Relaxed structures from a DFT study of interstitial C near the interface of amorphous HfO2 on amorphous InGaZn4O7

They can include metastable forms and reference structures, such as a clean host or a free molecule. Learned potentials proposed many of the starting structures, and made any amorphous part.

A periodic cell (CGa11Hf40In11O157Zn44), relaxed in r2SCAN:
264
Lattice="11 0 0 0 11 0 0 0 26.5684" pbc="T T T"
Zn 10.113 0.841 0.045
O 0.018 6.966 0.547
O 3.11 6.411 0.572
In 1.511 2.591 0.852
O 9.808 9.143 0.861
O 2.067 9.96 0.922
O 6.791 9.084 0.997
Zn 7.31 7.204 1.086
C 9.531 10.344 1.059
O 6.211 5.6 1.251
Zn 2.959 8.334 1.283
Zn 5.593 2.026 1.494
O 1.469 4.547 1.482
O 5.228 0.104 1.579
O 10.665 1.979 1.875
Zn 3.264 0.029 2.023
Zn 4.362 5.716 1.978
In 7.627 10.836 1.976
Zn 10.125 7.571 2.2
O 2.507 1.792 2.511
O 7.433 1.882 2.487
O 4.975 3.619 2.459
Zn 5.489 9.088 2.506
O 8.794 4.322 2.675
Zn 6.794 4.381 2.682
Ga 9.14 2.554 2.77
O 8.316 7.29 2.833
O 4.201 7.742 2.753
Zn 1.34 5.196 3.254
Zn 0.773 1.847 3.61
O 3.279 5.481 3.719
O 10.984 6.485 3.712
In 3.508 3.238 3.818
O 6.803 9.936 3.766
O 3.81 10.518 3.905
O 10.166 9.139 3.961
In 8.842 5.742 4.218
Zn 5.525 0.235 4.442
O 9.807 1.881 4.449
O 1.502 3.518 4.438
Zn 8.153 8.698 4.445
Ga 3.606 7.163 4.46
O 6.885 4.89 4.615
O 2.096 8.336 4.58
Zn 10.012 10.936 4.641
Ga 0.307 7.947 4.816
O 4.864 2.091 5.003
O 1.141 0.324 5.053
Ga 2.593 10.051 5.143
Zn 6.228 3.366 5.502
O 8.113 7.212 5.722
O 4.922 7.43 5.695
O 9.86 4.939 5.905
Zn 0.847 4.653 5.958
Zn 9.422 3.029 6.094
Zn 6.363 6.161 6.123
O 8.8 10.446 6.094
O 5.87 10.892 6.419
O 2.094 5.993 6.496
Ga 1.067 1.343 6.621
O 10.944 7.931 6.607
O 7.628 2.429 6.721
Zn 4.542 1.338 6.787
Zn 5.243 9.014 6.769
O 3.24 9.627 6.839
Ga 7.566 0.514 6.93
O 0.279 2.95 6.945
O 5.236 4.52 6.904
O 2.729 1.211 7.41
In 9.34 6.573 7.362
Zn 10.053 9.577 7.353
Zn 3.57 5.261 7.493
O 0.085 0.228 7.724
Zn 1.753 7.498 7.707
O 7.531 5.518 8.004
O 6.261 8.344 8.344
In 6.493 3.659 8.439
Ga 2.583 10.451 8.447
O 5.154 2.027 8.51
O 7.638 0.269 8.741
Zn 0.565 3.885 8.721
O 10.634 5.595 8.74
O 9.314 8.394 8.766
O 2.518 4.119 8.944
O 3.441 6.871 8.894
O 1.435 9.031 8.87
Zn 3.233 2.338 9.23
Ga 0.19 0.915 9.441
Zn 4.562 8.349 9.46
Zn 5.694 0.541 9.607
In 6.672 6.455 9.646
O 4.141 10.249 9.572
O 1.988 0.743 9.84
O 10.62 2.581 9.822
In 7.632 9.343 9.814
O 5.308 4.867 10.058
In 10.889 8.932 10.313
Zn 8.241 1.341 10.429
O 7.337 3.102 10.408
O 10.055 10.87 10.385
In 3.261 5.482 10.473
Ga 10.242 5.909 10.485
O 8.39 6.105 10.896
O 6.008 8.005 10.869
O 4.042 2.073 11.042
O 0.496 7.109 11.095
O 6.856 10.993 11.09
Zn 5.555 3.316 11.374
O 8.895 8.866 11.508
In 3.313 10.967 11.527
Zn 8.392 4.241 11.638
O 10.398 4.535 11.723
Zn 10.756 2.611 11.783
O 1.573 9.783 11.931
O 2.267 4.578 12.101
O 3.701 6.87 12.121
Zn 2.052 7.945 12.168
O 9.069 1.583 12.301
Zn 9.396 10.616 12.258
Zn 2.736 2.651 12.412
Zn 8.297 7.375 12.561
Ga 5.149 7.937 12.608
O 4.702 9.732 12.591
Zn 6.377 10.769 12.949
O 1.012 1.812 12.98
Zn 0.567 5.438 13.059
O 5.146 3.994 13.166
O 6.546 7.002 13.423
O 3.721 0.935 13.463
O 8.189 4.086 13.568
Zn 3.492 5.12 13.607
Zn 1.058 10.853 13.692
O 6.555 1.603 13.79
O 1.409 7.101 13.785
Ga 8.289 2.258 13.889
O 9.572 6.651 13.866
O 10.227 9.956 13.871
Zn 6.487 5.059 13.989
Zn 10.769 8.108 14.325
O 7.194 9.572 14.268
O 2.966 3.202 14.401
O 10.96 4.259 14.626
Zn 4.093 10.262 14.602
Hf 4.821 2.228 14.675
O 4.545 8.2 14.716
O 2.209 9.711 14.879
Hf 1.154 2.682 14.996
O 9.371 1.518 15.184
Hf 9.311 5.24 15.328
O 3.153 5.748 15.436
Hf 2.609 7.701 15.419
Hf 8.773 10.307 15.366
Hf 6.542 7.826 15.523
O 1.021 0.842 15.607
O 7.303 5.873 15.604
O 4.786 0.682 16.023
O 5.156 3.761 16.027
O 8.505 8.326 16.101
O 8.255 3.734 16.235
O 0.683 7.942 16.156
O 7.557 0.474 16.499
O 10.277 9.987 16.622
O 1.886 3.291 16.813
Hf 1.347 10.265 16.862
O 5.442 6.574 17.01
O 5.912 9.107 16.99
Hf 3.447 4.609 17.105
O 9.866 6.008 17.102
Hf 8.787 2.032 17.237
O 2.94 8.763 17.188
Hf 6.67 4.713 17.378
Hf 10.138 8.014 17.454
Hf 5.892 0.071 17.647
O 2.018 0.66 18.092
O 10.324 3.492 18.075
Hf 4.521 7.926 18.181
O 10.247 1.015 18.284
O 7.323 2.887 18.344
O 3.042 6.212 18.29
Hf 0.987 2.272 18.526
O 4.958 4.261 18.486
O 7.764 5.817 18.742
O 0.37 9.379 18.652
O 8.799 8.672 18.894
O 7.608 0.326 18.951
O 4.785 9.879 18.962
O 5.159 1.482 19.189
O 2.403 3.776 19.214
Hf 9.655 5.094 19.17
O 0.354 6.802 19.279
Hf 9.453 10.589 19.575
O 5.729 7.428 19.796
Hf 4.277 3.208 20.073
Hf 1.933 5.661 20.051
Hf 7.309 1.995 20.299
Hf 7.754 7.658 20.263
O 8.735 3.646 20.4
Hf 1.157 8.77 20.359
O 0.741 1.963 20.535
O 2.858 7.572 20.568
Hf 4.452 10.963 20.567
O 0.043 4.647 20.728
O 2.496 10.278 20.654
O 9.082 1.127 20.827
O 9.09 6.395 20.913
O 5.993 3.408 21.089
O 3.693 5.009 21.137
O 10.979 10.341 21.067
O 3.443 1.647 21.223
O 8.458 9.52 21.274
O 6.279 0.515 21.392
Hf 10.12 2.723 21.557
Hf 4.797 7.381 21.624
Hf 1.689 0.691 21.92
O 4.853 9.439 21.877
O 0.086 7.951 22.018
O 6.83 7.966 22.13
O 1.541 5.924 22.259
Hf 10.343 5.886 22.427
O 5.834 5.878 22.576
Hf 6.775 10.025 22.646
O 7.957 2.524 22.669
O 1.903 3.214 22.898
Hf 6.663 4.086 22.934
Hf 10.076 9.865 22.909
O 10.926 1.176 22.961
Hf 3.102 4.67 23.075
O 1.558 9.733 23.125
O 10.429 3.915 23.213
O 3.709 7.373 23.342
O 8.397 5.488 23.415
Hf 1.685 7.709 23.427
O 4.761 3.487 23.59
O 8.427 10.886 23.559
O 9.028 8.212 23.714
O 2.403 0.957 23.896
Hf 7.241 7.098 24.057
O 5.862 0.64 24.19
Hf 0.725 2.505 24.432
O 0.1 6.653 24.413
O 6.297 8.959 24.476
Hf 7.759 1.501 24.606
Hf 4.122 1.909 24.811
O 2.588 5.675 24.755
O 7.324 3.591 24.949
Zn 9.261 4.132 24.887
O 10.78 9.741 24.912
O 9.625 2.036 25.19
O 5.739 6.121 25.162
O 2.158 8.294 25.307
Hf 4.042 7.126 25.421
Hf 1.929 10.378 25.356
O 2.526 3.012 25.573
Hf 10.01 7.976 25.563
O 0.097 4.078 25.741
O 3.849 0.084 25.762
O 8.253 7.078 25.91
O 0.944 1.06 26.035
Hf 5.722 10.213 26.042
Zn 6.054 4.444 26.222
O 7.375 0.47 26.348
O 5.189 2.681 26.309
Hf 1.256 5.612 26.351
O 4.522 8.627 26.564

A periodic cell (CGa11Hf40In11O157Zn44, charge +1, net moment 1 μB), relaxed in r2SCAN:
264
Lattice="11 0 0 0 11 0 0 0 26.5684" pbc="T T T"
O 4.455 8.659 0.152
Zn 10.415 2.181 0.447
O 10.985 6.898 0.543
In 2.732 2.79 0.619
O 2.997 6.469 0.602
O 10.648 0.085 0.823
O 9.81 9.079 0.792
O 6.833 9.076 0.916
Zn 7.336 7.169 1.075
O 2.052 9.939 1.222
C 9.734 10.316 1.151
Zn 5.74 1.904 1.336
O 6.164 5.595 1.265
O 1.563 4.339 1.363
Zn 2.953 8.292 1.466
O 5.195 0.023 1.61
In 7.723 10.785 1.818
Zn 4.387 5.912 1.967
Zn 3.334 0.005 2.229
Zn 10.181 7.577 2.192
O 5.03 3.452 2.348
O 2.615 1.825 2.505
Zn 5.562 9.057 2.483
O 7.401 1.746 2.551
Ga 9.078 2.508 2.597
O 8.746 4.272 2.657
Zn 6.734 4.385 2.696
O 8.362 7.234 2.802
O 4.259 7.752 2.881
Zn 1.451 5.099 3.118
Zn 1.008 1.867 3.565
O 3.387 5.431 3.646
O 0.096 6.384 3.666
O 6.955 9.929 3.658
O 10.137 1.663 3.87
In 3.687 3.246 3.872
O 10.249 9.028 3.867
O 3.926 10.571 4.055
In 8.91 5.703 4.194
Zn 5.719 0.244 4.389
O 1.657 3.523 4.444
Zn 8.222 8.662 4.402
O 2.162 8.336 4.536
Zn 10.179 10.845 4.533
O 6.942 4.882 4.61
Ga 3.596 7.046 4.611
Ga 0.395 7.869 4.765
O 5.031 2.088 5.014
O 1.223 0.282 5.065
Ga 2.67 10.012 5.201
Zn 6.382 3.353 5.555
O 8.207 7.198 5.691
O 4.999 7.382 5.742
Zn 0.988 4.72 5.892
O 9.982 4.989 5.905
O 8.948 10.456 6.009
Zn 6.46 6.147 6.15
O 2.322 6.096 6.285
O 6 10.863 6.382
Zn 9.489 3.234 6.51
Ga 1.132 1.346 6.605
O 0.065 7.927 6.565
O 7.789 2.411 6.718
Zn 4.649 1.296 6.762
Zn 5.343 8.995 6.756
Ga 7.708 0.472 6.908
O 0.403 3.003 6.911
O 5.296 4.489 6.899
O 3.276 9.486 6.889
O 2.813 1.138 7.349
Zn 10.203 9.596 7.328
In 9.418 6.636 7.363
Zn 3.662 5.318 7.492
Zn 1.961 7.66 7.577
O 0.058 0.333 7.701
O 7.583 5.52 7.972
O 6.336 8.343 8.343
O 5.204 2.008 8.491
In 6.479 3.689 8.499
Ga 2.654 10.473 8.459
O 7.707 0.268 8.722
Zn 0.663 3.901 8.746
O 10.64 5.55 8.716
O 9.387 8.427 8.72
O 1.421 9.12 8.805
O 2.603 4.151 8.893
O 3.476 6.903 8.851
Zn 3.302 2.358 9.223
Ga 0.234 0.936 9.442
Zn 4.628 8.358 9.47
Zn 5.745 0.544 9.617
In 6.736 6.477 9.634
O 4.187 10.255 9.579
O 2.043 0.793 9.81
O 10.667 2.611 9.801
In 7.701 9.355 9.804
O 5.346 4.897 10.057
In 10.945 8.956 10.313
Zn 8.279 1.343 10.432
O 7.356 3.106 10.415
O 10.1 10.897 10.391
In 3.286 5.522 10.47
Ga 10.293 5.913 10.466
O 8.441 6.118 10.868
O 6.061 8.021 10.864
O 4.083 2.091 11.036
O 0.567 7.11 11.02
O 6.904 10.99 11.082
Zn 5.58 3.33 11.412
O 8.96 8.869 11.487
In 3.338 10.98 11.533
Zn 8.425 4.263 11.629
O 10.43 4.544 11.711
Zn 10.765 2.617 11.78
O 1.586 9.796 11.899
O 2.304 4.583 12.087
O 3.72 6.924 12.055
Zn 2.063 7.957 12.165
O 9.084 1.586 12.298
Zn 9.441 10.62 12.273
Zn 2.743 2.648 12.406
Zn 8.325 7.394 12.546
Ga 5.171 7.951 12.607
O 4.735 9.752 12.585
O 1.018 1.804 12.964
Zn 6.409 10.774 12.953
Zn 0.568 5.422 13.078
O 5.138 4.003 13.19
O 6.58 7.014 13.396
O 3.711 0.94 13.454
O 8.178 4.082 13.541
Zn 3.466 5.078 13.655
Zn 1.061 10.848 13.699
O 6.542 1.61 13.782
O 9.581 6.634 13.843
O 1.417 7.083 13.757
Ga 8.279 2.253 13.881
O 10.234 9.936 13.892
Zn 6.49 5.084 13.955
Zn 10.768 8.082 14.347
O 7.212 9.57 14.275
O 2.946 3.184 14.401
O 10.935 4.23 14.615
Zn 4.09 10.251 14.591
Hf 4.806 2.225 14.69
O 4.556 8.172 14.675
O 2.207 9.69 14.858
Hf 1.133 2.656 14.999
O 9.352 1.508 15.18
Hf 9.278 5.226 15.304
Hf 2.616 7.684 15.396
Hf 8.791 10.265 15.408
O 3.123 5.725 15.47
Hf 6.554 7.825 15.522
O 0.995 0.811 15.597
O 7.264 5.863 15.592
O 4.775 0.658 16.005
O 5.096 3.732 16.075
O 0.684 7.887 16.144
O 8.507 8.297 16.109
O 8.196 3.724 16.2
O 7.566 0.43 16.538
O 10.288 9.932 16.685
O 1.843 3.286 16.817
Hf 1.347 10.22 16.874
O 5.41 6.55 17.02
O 5.902 9.085 16.993
O 9.805 5.967 17.071
O 2.957 8.738 17.147
Hf 8.762 2.047 17.202
Hf 3.399 4.601 17.163
Hf 6.617 4.701 17.373
Hf 10.192 7.936 17.514
Hf 5.858 0.042 17.648
O 1.973 0.662 18.058
O 10.262 3.465 18.063
Hf 4.5 7.905 18.187
O 10.174 0.985 18.28
O 7.275 2.849 18.317
O 3.002 6.208 18.357
Hf 0.927 2.252 18.51
O 4.917 4.258 18.543
O 7.718 5.805 18.735
O 0.486 9.244 18.669
O 8.805 8.627 18.92
O 7.485 0.267 19.002
O 4.759 9.862 18.962
O 5.089 1.493 19.225
O 2.347 3.765 19.235
Hf 9.609 5.078 19.164
O 0.206 6.611 19.189
Hf 9.35 10.582 19.553
O 5.654 7.387 19.833
Hf 4.207 3.229 20.14
Hf 1.853 5.653 20.091
Hf 7.24 1.987 20.267
Hf 7.689 7.628 20.262
O 8.672 3.618 20.418
O 0.657 1.931 20.498
Hf 1.185 8.9 20.501
O 2.45 10.444 20.508
O 2.761 7.553 20.635
Hf 4.429 10.971 20.568
O 8.986 1.131 20.832
O 10.968 4.626 20.784
O 8.989 6.352 20.942
O 10.821 10.37 20.998
O 5.968 3.423 21.099
O 3.578 4.945 21.256
O 8.355 9.506 21.291
O 6.238 0.529 21.449
O 3.476 1.641 21.392
Hf 10.066 2.718 21.564
Hf 4.708 7.338 21.67
O 4.807 9.424 21.84
Hf 1.628 0.745 21.917
O 10.939 7.915 22.055
O 6.755 7.924 22.151
O 1.452 5.921 22.334
Hf 10.275 5.882 22.435
Hf 6.709 9.979 22.634
O 1.685 3.073 22.708
O 5.746 5.872 22.685
O 1.496 9.67 22.676
O 7.926 2.537 22.788
Hf 6.558 4.056 22.947
Hf 10.005 9.868 22.861
O 10.814 1.129 22.957
Hf 2.861 4.544 23.203
O 10.347 3.902 23.275
O 3.631 7.517 23.367
O 4.672 3.438 23.542
O 8.288 5.463 23.459
Hf 1.593 7.799 23.466
O 8.331 10.843 23.615
O 8.888 8.253 23.777
O 2.201 0.88 23.996
Hf 7.115 7.075 24.086
O 5.726 0.643 24.222
Hf 0.611 2.485 24.413
O 0.01 6.647 24.45
Hf 4.022 1.733 24.539
O 6.135 8.944 24.512
Hf 7.778 1.492 24.623
O 2.451 5.882 24.758
O 10.862 9.682 24.811
Zn 9.094 4.221 24.877
O 2.476 3.367 25.063
O 7.149 3.535 25.054
O 5.59 6.168 25.242
O 9.607 1.94 25.255
O 2.171 8.569 25.284
Hf 3.932 7.261 25.431
Hf 9.912 7.955 25.542
O 10.843 4.055 25.844
O 3.691 0.143 25.881
O 8.209 6.95 25.901
Hf 1.682 10.488 25.876
Hf 5.587 10.22 26.079
Zn 5.876 4.458 26.22
O 1.19 1.561 26.302
O 4.694 2.693 26.337
Hf 1.147 5.538 26.318
O 7.126 0.649 26.425

A periodic cell (CGa11Hf40In11O157Zn44, charge +4), relaxed in HSE06:
264
Lattice="11 0 0 0 11 0 0 0 26.5684" pbc="T T T"
O 4.39 8.547 0.155
O 10.962 7.01 0.495
O 2.913 6.484 0.67
In 1.282 2.517 0.89
O 6.727 8.855 1.012
O 9.714 9.306 0.989
O 1.906 10.031 1.044
Zn 7.303 7.013 1.171
O 6.115 5.49 1.276
Zn 5.964 1.707 1.355
O 1.283 4.485 1.473
Zn 2.893 8.384 1.468
O 5.141 10.923 1.484
In 7.992 10.341 1.684
Zn 0.18 10.338 1.891
O 10.82 1.411 2.014
Zn 4.415 5.996 1.995
Zn 3.332 0.148 2.081
Zn 10.12 7.629 2.168
O 7.8 1.292 2.323
O 5.325 3.157 2.422
O 2.524 1.853 2.468
Zn 5.481 9.12 2.589
O 8.845 4.028 2.732
Zn 6.864 4.281 2.67
Ga 9.253 2.271 2.785
O 8.396 7.134 2.786
O 4.166 7.783 2.871
Zn 1.467 5.197 3.22
O 3.458 5.399 3.614
O 0.104 6.553 3.622
O 6.975 9.921 3.648
In 3.716 3.205 3.673
O 10.616 9.425 3.655
Zn 0.954 1.884 3.772
O 3.939 10.591 3.93
In 8.949 5.667 4.151
Zn 5.72 0.289 4.362
O 1.712 3.565 4.421
O 9.975 1.877 4.514
O 6.991 4.879 4.579
Ga 3.587 7.022 4.64
O 2.214 8.381 4.567
Ga 0.421 8.036 4.677
Zn 7.937 8.819 4.838
Zn 10.172 10.956 4.792
O 4.989 2.104 4.996
O 1.291 0.344 5.126
Ga 2.738 10.065 5.16
Zn 6.353 3.369 5.514
O 8.215 7.185 5.694
O 5.053 7.426 5.669
O 10.021 4.991 5.842
Zn 1.035 4.72 5.905
O 8.841 10.327 6.048
Zn 9.567 3.085 6.108
Zn 6.46 6.127 6.096
O 2.386 6.134 6.233
O 5.99 10.878 6.349
O 0.023 7.989 6.458
Ga 1.181 1.403 6.667
O 7.77 2.415 6.687
Zn 4.659 1.358 6.754
Zn 5.31 9.01 6.756
Ga 7.672 0.519 6.902
O 0.465 3.053 6.926
O 5.325 4.524 6.892
O 3.294 9.532 6.867
In 9.447 6.591 7.315
O 2.845 1.158 7.4
Zn 10.258 9.594 7.376
Zn 3.676 5.32 7.5
Zn 1.978 7.701 7.511
O 10.995 0.407 7.673
O 7.612 5.533 7.974
O 6.331 8.368 8.332
In 6.542 3.699 8.439
O 5.226 2.051 8.494
Ga 2.656 10.488 8.452
O 7.704 0.283 8.707
Zn 0.624 3.921 8.736
O 10.656 5.602 8.725
O 9.379 8.411 8.702
O 1.365 9.162 8.728
O 3.443 6.938 8.847
O 2.593 4.187 8.89
Zn 3.296 2.388 9.202
Ga 0.222 0.959 9.434
Zn 4.622 8.373 9.432
Zn 5.755 0.538 9.55
In 6.732 6.481 9.588
O 4.185 10.272 9.563
O 2.025 0.786 9.798
In 7.696 9.371 9.752
O 10.739 2.631 9.886
O 5.324 4.941 10.012
In 10.885 8.953 10.243
Zn 8.242 1.413 10.394
O 7.341 3.168 10.404
In 3.277 5.528 10.44
O 10.106 10.889 10.363
Ga 10.263 5.939 10.462
O 6.06 8.02 10.824
O 8.412 6.145 10.865
O 4.005 2.156 11.044
O 0.516 7.165 11.021
O 6.912 0.019 11.051
Zn 5.534 3.388 11.347
In 3.349 0.059 11.482
O 8.901 8.889 11.453
Zn 8.407 4.306 11.637
Zn 10.797 2.671 11.846
O 10.409 4.605 11.75
O 1.623 9.877 11.908
O 3.686 6.946 12.048
O 2.279 4.637 12.107
Zn 2.048 8.01 12.07
O 9.076 1.667 12.249
Zn 9.34 10.662 12.18
Zn 2.74 2.713 12.5
Zn 8.224 7.411 12.495
Ga 5.139 8.011 12.485
O 4.679 9.791 12.534
Zn 6.322 10.842 12.885
O 5.122 4.063 13.145
Zn 0.589 5.529 13.051
O 0.982 1.887 13.196
O 3.73 1.029 13.439
O 6.45 7.083 13.419
Zn 1.012 10.893 13.543
O 8.165 4.176 13.587
Zn 3.504 5.218 13.58
O 6.529 1.658 13.739
O 1.336 7.278 13.708
Ga 8.24 2.335 13.791
O 10.165 10.093 13.834
O 9.477 6.756 13.858
Zn 6.437 5.112 14.049
Zn 10.67 8.227 14.226
O 7.105 9.668 14.266
O 2.987 3.283 14.508
Zn 4.021 10.393 14.61
Hf 4.834 2.305 14.677
O 10.976 4.414 14.693
O 4.431 8.397 14.75
O 2.056 10.083 15.025
O 9.234 1.582 15.129
Hf 1.152 2.874 15.133
Hf 9.255 5.357 15.303
Hf 2.494 7.897 15.342
Hf 8.684 10.458 15.32
O 3.089 5.963 15.36
Hf 6.465 7.945 15.443
O 7.258 6.007 15.64
O 5.243 3.887 15.949
O 4.762 0.757 16.023
O 0.56 8.081 16.062
O 8.406 8.473 16.062
O 0.717 1.381 16.332
O 8.246 3.865 16.28
O 7.52 0.537 16.593
O 10.188 10.158 16.59
O 1.926 3.584 16.928
Hf 3.523 4.851 17.015
O 5.266 6.474 17.024
O 5.827 9.065 17.011
Hf 1.236 10.419 16.978
O 9.831 6.137 17.109
Hf 8.804 2.125 17.167
O 2.812 8.757 17.194
Hf 9.994 8.178 17.311
Hf 6.63 4.738 17.382
Hf 5.805 0.019 17.638
O 10.204 3.566 18.195
Hf 4.395 7.902 18.159
O 7.316 2.836 18.343
O 1.995 0.618 18.375
O 10.066 1.063 18.405
Hf 0.923 2.293 18.427
O 4.879 4.166 18.447
O 3.006 6.2 18.433
O 0.271 9.364 18.605
O 7.725 5.836 18.765
O 8.774 8.64 18.928
O 7.41 0.108 19.034
O 4.629 9.831 18.954
Hf 9.68 5.297 19.104
O 5.07 1.406 19.172
O 2.203 3.685 19.433
O 0.326 6.72 19.403
Hf 9.317 10.602 19.581
O 5.632 7.431 19.806
Hf 4.102 3.13 20.004
Hf 7.087 1.854 20.152
Hf 1.889 5.552 20.215
Hf 7.657 7.658 20.258
Hf 1.001 8.632 20.31
O 0.524 1.956 20.55
Hf 4.289 10.882 20.56
O 2.721 7.52 20.719
O 10.796 4.58 20.776
O 2.361 10.079 20.816
O 8.863 1.135 20.88
O 8.276 3.668 20.893
O 8.981 6.399 20.926
O 3.229 1.542 21.11
O 5.79 3.18 21.072
O 10.845 10.294 21.054
O 3.687 4.962 21.174
O 8.372 9.477 21.324
O 6.099 0.438 21.395
Hf 9.948 2.685 21.634
Hf 4.704 7.416 21.605
Hf 1.478 0.624 21.755
O 4.686 9.391 21.95
O 10.991 7.868 21.979
O 6.738 7.929 22.174
O 1.435 5.817 22.317
Hf 10.292 5.851 22.397
Hf 6.952 4.067 22.467
O 5.746 5.78 22.578
Hf 6.605 10.048 22.74
Hf 9.794 9.815 22.823
O 10.928 1.344 23.015
O 8.057 2.597 23.229
Hf 3.766 4.869 23.216
O 2.622 3.242 23.31
O 10.58 3.905 23.276
O 8.382 5.445 23.422
O 3.635 7.105 23.358
Hf 1.561 7.596 23.393
O 1.018 9.641 23.414
O 8.253 10.899 23.561
O 2.381 0.796 23.727
O 5.194 3.459 23.694
O 8.975 8.234 23.834
O 5.758 0.504 24.145
Hf 7.12 7.009 24.068
Hf 1.038 2.634 24.274
O 0.063 6.724 24.5
O 6.104 8.782 24.524
Hf 4.117 1.862 24.618
Hf 7.42 1.559 24.908
Zn 9.329 4.082 24.877
O 2.665 5.479 24.929
O 5.621 5.998 25.16
O 2.241 8.327 25.2
O 10.258 10.201 25.182
Hf 2.008 10.331 25.208
C 10.352 0.439 25.5
O 9.489 1.306 25.52
Hf 3.954 7.08 25.519
O 3.799 10.962 25.634
Hf 9.794 8.041 25.744
O 0.579 0.835 25.777
O 2.544 2.482 25.807
O 7.834 3.418 25.77
O 0.212 3.841 25.762
O 8.198 6.97 25.927
O 5.541 2.32 26.044
Hf 5.608 10.051 26.113
Zn 6.19 4.321 26.218
O 7.313 0.137 26.369
Hf 1.194 5.591 26.376
